Computed values

Crystal; Case; Functional; Remark; Passivation energy E_pass with N2 and O2 molecules as atom reservoirs, negative for exothermic, at mid-gap E_F of amorphous InGa3Zn2O8 [eV]
O vacancy with 2 neighboring O replaced by 2 N, near the a-HfO2/a-InGa3Zn2O8 interface; 0.7 Å into the a-InGa3Zn2O8 from interface 1; HISS; "one site in one model; a nearby site is lower; a lower state of another sort isn't counted; a lower structure may be missing; involves a charge at which two N have bonded as N2 or its anion; the defect moves or rebonds away from this site; not checked against measurements"; 1.56